γ-germanium nitride, +2% [001] uniaxial strain, lateral dimensions fixed
functional: PET-OMAD-S (machine-learned potential)
energy relative to the unstrained cell: 4.386 meV/atom
uniaxial stress, positive in tension: 6.971 GPa

chalcopyrite cadmium tin arsenide, biaxial ε∥ = -1.5%, (100) plane
functional: SG4
energy relative to the unstrained cell: 2.760 meV/atom
mean in-plane stress, positive in tension: -1.012 GPa

indium tantalate (InTaO₄) in No. 65, shear strain of +4.5% between the [010] and [100] directions
functional: BLYP
energy relative to the unstrained cell: 2.321 meV/atom
shear stress: 1.203 GPa

Ga₂AlP₃ in No. 119, biaxial ε∥ = +0.75%, (001) plane
functional: TM
energy relative to the unstrained cell: 0.719 meV/atom
mean in-plane stress, positive in tension: 0.917 GPa

skippenite (Bi₂Se₂Te) in No. 166, biaxial ε∥ = +0.75%, (0001) plane
functional: rVV10
energy relative to the unstrained cell: 0.764 meV/atom
mean in-plane stress, positive in tension: 0.513 GPa

InAlAsSb in No. 25, +2.4% [010] uniaxial strain, lateral dimensions fixed
functional: MACE-MPA-0 (machine-learned potential)
energy relative to the unstrained cell: 4.501 meV/atom
uniaxial stress, positive in tension: 2.031 GPa

CsBeBrCl₂ in No. 9, +2.4% [100] uniaxial strain, lateral dimensions fixed
functional: PET-OMat-S (machine-learned potential)
energy relative to the unstrained cell: 1.080 meV/atom
uniaxial stress, positive in tension: 0.398 GPa

MgHg₄STe₄ in No. 119, biaxial ε∥ = +1.5%, (001) plane
functional: r²SCAN
energy relative to the unstrained cell: 1.725 meV/atom
mean in-plane stress, positive in tension: 0.550 GPa

TiPtSi in F-43m, +3% biaxial strain in the (110) plane, other dimensions held
functional: LDA
energy relative to the unstrained cell: 35.02 meV/atom
mean in-plane stress, positive in tension: 11.21 GPa

LaTiTaO₆ in No. 163, biaxial ε∥ = +0.5%, (0001) plane
functional: PET-OMAD-S (machine-learned potential)
energy relative to the unstrained cell: 0.360 meV/atom
mean in-plane stress, positive in tension: 0.654 GPa

In₃AlP₄ in No. 121, biaxial ε∥ = -2.4%, (100) plane
functional: PET-OMAD-S (machine-learned potential)
energy relative to the unstrained cell: 8.041 meV/atom
mean in-plane stress, positive in tension: -2.277 GPa

D03 triiron aluminide, biaxial ε∥ = +2%, (001) plane
functional: SevenNet-0 (machine-learned potential)
energy relative to the unstrained cell: 3.164 meV/atom
mean in-plane stress, positive in tension: 2.234 GPa

chalcopyrite CuInS2 in I-42d, +1% biaxial strain in the (001) plane
functional: PBEsol
energy relative to the unstrained cell: 0.908 meV/atom
mean in-plane stress, positive in tension: 0.705 GPa

Al₂BP₃ in No. 44, biaxial ε∥ = +1.5%, (001) plane
functional: SOGGA11
energy relative to the unstrained cell: 3.842 meV/atom
mean in-plane stress, positive in tension: 2.400 GPa

SrAg₄Sb₂ in No. 166, +1% [112̄0] uniaxial strain
functional: PET-OMat-S (machine-learned potential)
energy relative to the unstrained cell: 0.232 meV/atom
uniaxial stress, positive in tension: 0.341 GPa

SrCaCdAsSb in Cmc21, +2% uniaxial strain along [100]
functional: MS0
energy relative to the unstrained cell: 2.708 meV/atom
uniaxial stress, positive in tension: 1.498 GPa

GaNbO4 in C2/m, +1.5% biaxial strain in the (010) plane
functional: r²SCAN
energy relative to the unstrained cell: 5.216 meV/atom
mean in-plane stress, positive in tension: 4.317 GPa

boron phosphide (BP) in No. 187, -3% [11̄00] uniaxial strain, lateral dimensions fixed
functional: r²SCAN+rVV10
energy relative to the unstrained cell: 20.00 meV/atom
uniaxial stress, positive in tension: -13.27 GPa

Pb3SnO6 in R-3, +1% uniaxial strain along [11-20]
functional: MACE-MPA-0+D3(BJ) (machine-learned potential)
energy relative to the unstrained cell: 0.625 meV/atom
uniaxial stress, positive in tension: 1.386 GPa

Ti₂ZnN MAX phase, biaxial ε∥ = +1%, (0001) plane
functional: PET-MAD-S 1.6 (machine-learned potential)
energy relative to the unstrained cell: 2.260 meV/atom
mean in-plane stress, positive in tension: 2.803 GPa

wurtzite cadmium sulfide in No. 186, biaxial ε∥ = +0.5%, (112̄0) plane
functional: r²SCAN
energy relative to the unstrained cell: 0.204 meV/atom
mean in-plane stress, positive in tension: 0.400 GPa

TaNb₄Mo in No. 65, +2% [100] uniaxial strain, lateral dimensions fixed
functional: PET-OMAD-S (machine-learned potential)
energy relative to the unstrained cell: 4.805 meV/atom
uniaxial stress, positive in tension: 4.438 GPa

BaSrTe2 in R-3m, +3% uniaxial strain along [11-20], other dimensions held
functional: SG4
energy relative to the unstrained cell: 5.812 meV/atom
uniaxial stress, positive in tension: 1.586 GPa

Cu2CdTiS4 in I-42m, -1% uniaxial strain along [100]
functional: PBEsol
energy relative to the unstrained cell: 0.217 meV/atom
uniaxial stress, positive in tension: -0.351 GPa

B₃N₂As in No. 119, +2.25% [110] uniaxial strain
functional: PBEsol
energy relative to the unstrained cell: 5.463 meV/atom
uniaxial stress, positive in tension: 9.856 GPa

Ge₃Si in No. 51, biaxial ε∥ = -1.5%, (010) plane
functional: Tersoff (force field)
energy relative to the unstrained cell: 5.875 meV/atom
mean in-plane stress, positive in tension: -2.927 GPa

HfSn2O6 in P-31m, +2.4% uniaxial strain along [0001]
functional: LDA
energy relative to the unstrained cell: 2.905 meV/atom
uniaxial stress, positive in tension: 3.293 GPa

hcp Ru in P63/mmc, -3% uniaxial strain along [11-20]
functional: GFN1-xTB (tight binding)
energy relative to the unstrained cell: 16.84 meV/atom
uniaxial stress, positive in tension: -13.45 GPa

FrCsAt2 in P4/mmm, +1.6% biaxial strain in the (001) plane, other dimensions held
functional: optB86b-vdW
energy relative to the unstrained cell: 2.282 meV/atom
mean in-plane stress, positive in tension: 0.448 GPa

InAlN₂ in No. 156, +0.75% [0001] uniaxial strain
functional: PET-OMat-S (machine-learned potential)
energy relative to the unstrained cell: 0.548 meV/atom
uniaxial stress, positive in tension: 1.840 GPa

GeSi₅C₅Sn in No. 156, biaxial ε∥ = +1.6%, (0001) plane
functional: r²SCAN
remark: doubtful
energy relative to the unstrained cell: 7.850 meV/atom

zinc-blende InP in F-43m, +1.8% shear strain between [001] and [110]
functional: Vashishta (force field)
energy relative to the unstrained cell: 0.947 meV/atom
shear stress: 0.667 GPa